Calculated properties

MgNi2O4 (space group Cmcm)
functional: r²SCAN
magnetization M: 0.29 μB/atom